r2SCAN predicts that RbAlBr5Cl (space group P1) has a formation energy of -1.4 eV/atom.